{"compound": "Al2SnI2", "space_group": "I-4m2", "method": "r2SCAN+rVV10", "ΔEf [eV atom⁻¹]": -0.3}
{"compound": "Pt2HfO6", "space_group": "P-31m", "method": "r2SCAN", "ΔEf [eV atom⁻¹]": -1.6}
{"compound": "Li2Be3Ge", "space_group": "R-3m", "method": "r2SCAN", "ΔEf [eV atom⁻¹]": 0.0}
{"compound": "NbW", "space_group": "Cmme", "method": "r2SCAN", "ΔEf [eV atom⁻¹]": 0.0}
{"compound": "NaSnP", "space_group": "R3m", "method": "r2SCAN+rVV10", "ΔEf [eV atom⁻¹]": -0.4}
{"compound": "SiO(SO4)", "space_group": "C2/c", "method": "r2SCAN+rVV10", "ΔEf [eV atom⁻¹]": -1.9}
{"compound": "GeIBr", "space_group": "Pnma", "method": "r2SCAN+rVV10", "ΔEf [eV atom⁻¹]": -0.4}
{"compound": "TiOsO3Cl2", "space_group": "Pmmm", "system": "nonmagnetic calculation", "method": "r2SCAN", "ΔEf [eV atom⁻¹]": -1.5}
{"compound": "Sc2Pt2Sn", "space_group": "P4/mbm", "method": "r2SCAN+rVV10", "ΔEf [eV atom⁻¹]": -1.2}
{"compound": "ScFe2P", "space_group": "Fm-3m", "method": "r2SCAN+rVV10", "ΔEf [eV atom⁻¹]": -0.2}
{"compound": "LiZr3SbTe3", "space_group": "P21/m", "method": "r2SCAN+rVV10", "ΔEf [eV atom⁻¹]": -1.0}
{"compound": "NbSe2Br2", "space_group": "P-1", "method": "r2SCAN+rVV10", "ΔEf [eV atom⁻¹]": -0.9}
{"compound": "Tc2ZnSi2", "space_group": "I4/mmm", "method": "r2SCAN", "ΔEf [eV atom⁻¹]": -0.4}
{"compound": "BaO", "space_group": "P4/nmm", "method": "r2SCAN", "ΔEf [eV atom⁻¹]": -2.6, "measured": "BaO (NaCl type, Fm-3m): formation enthalpy -553.5 kJ/mol (298 K)"}
{"compound": "LiSr2CuSb2", "space_group": "P-6m2", "method": "r2SCAN+rVV10", "ΔEf [eV atom⁻¹]": -1.0}
{"compound": "Cd2SBr2", "space_group": "R-3m", "method": "HSE06+D3", "ΔEf [eV atom⁻¹]": -0.9}
{"compound": "ZnInGaS4", "space_group": "I-4", "method": "HSE06", "ΔEf [eV atom⁻¹]": -0.8}
{"compound": "K2Zr3O7", "space_group": "P21/m", "method": "r2SCAN+rVV10", "ΔEf [eV atom⁻¹]": -3.3}
{"compound": "ordered Na0.5Li0.5O", "space_group": "P63/mmc", "method": "r2SCAN+rVV10", "ΔEf [eV atom⁻¹]": -1.4}
{"compound": "Cs2PbGeI6", "space_group": "R-3", "method": "r2SCAN+rVV10", "ΔEf [eV atom⁻¹]": -1.0}
{"compound": "MgAg2", "space_group": "I4/mmm", "method": "r2SCAN", "ΔEf [eV atom⁻¹]": -0.1}
{"compound": "Hf2ZnN", "space_group": "P63/mmc", "method": "r2SCAN", "ΔEf [eV atom⁻¹]": -1.0}
{"compound": "Pb4O3I2", "space_group": "C222", "method": "r2SCAN+rVV10", "ΔEf [eV atom⁻¹]": -1.1}
{"compound": "PaPt3", "space_group": "P63/mmc", "method": "r2SCAN", "ΔEf [eV atom⁻¹]": -1.1}